{"formula": "hexagonal Hf₂N₂Se", "sg": "No. 194", "xc": "DFT-r2SCAN", "lowest optical phonon at the zone centre (negative if imaginary) [cm⁻¹]": 51.54, "mean electronic relative permittivity": 8.581, "long-wavelength refractive index (mean over directions)": 2.929, "birefringence (extraordinary less ordinary index)": 0.118}